First-principles data

DFT (r2SCAN) run on Pd5B (No. 8) finished: elastic constant (C11) = 262 GPa, elastic constant (C12) = 120 GPa, elastic constant (C13) = 143 GPa, elastic constant (C22) = 306 GPa, elastic constant (C23) = 130 GPa, elastic constant (C33) = 243 GPa
DFT (r2SCAN) run on RhPt6Cu5 (No. 71) finished: mean Bader basin volume (Rh) = 13.7 Å³, mean Bader basin volume (Pt) = 16.7 Å³, mean Bader basin volume (Cu) = 10.1 Å³
DFT (r2SCAN) run on Ag3Al4 (No. 12) finished: volume = 16.4 Å³/atom
DFT (r2SCAN) run on SrPt2ZnGa (No. 119) finished: states at the Fermi level = 0.40 per eV per atom
DFT (r2SCAN) run on CoTeSe2 (No. 12) finished: mean Bader charge (Co) = 0.59 e, mean Bader charge (Te) = 0.22 e, mean Bader charge (Se) = -0.41 e
r²SCAN shifted to the HSE06 gap run on Ba3AlF9 (Pnma) finished: refractive index at long wavelengths = 1.50, electronic permittivity = 2.26, refractive index at 589 nm = 1.51, birefringence at long wavelengths = 0.011, birefringence at 589 nm = 0.012, Abbe number = 99
DFT (r2SCAN) run on Ni3Zn2Al8 (No. 65) finished: shear modulus = 66.2 GPa, Young's modulus = 165 GPa, Poisson ratio = 0.25, density = 4.49 g/cm³, hydrostatic bulk modulus = 110 GPa, universal anisotropy index = 0.42
r²SCAN+U+rVV10 run on MnGe2Br6 (No. 12) finished: hole density of states mass = 2.3 m_e, effective density of valence states at 300 K = 9e+19 per cm³, distance to the next valence band of its spin = 0.04 eV
DFT (r2SCAN) run on Au5Sn4Sb (No. 166) finished: plasma frequency = 8.15 eV, rms Fermi velocity = 11.6 ×10⁵ m/s, resistivity times mean free path = 9.09 ×10⁻¹⁶ Ω m², lowest plasma frequency = 7.71 eV, highest plasma frequency = 8.37 eV, resistivity times mean free path along best axis = 8.63 ×10⁻¹⁶ Ω m²
DFT (r2SCAN) run on Y2NiPt (No. 31) finished: states at Fermi level with spin-orbit coupling = 0.64 per eV per atom, cohesive energy with spin-orbit coupling = 5.33 eV/atom
DFT (r2SCAN) run on ZrTi7N8 (No. 225) finished: interband ε2 (3 eV) = 1.8, interband ε2 (5 eV) = 6.9
DFT (r2SCAN) run on CuAg12Au3 (No. 123) finished: permittivity at 633 nm (ε1) = -16, permittivity at 633 nm (ε2) = 1.5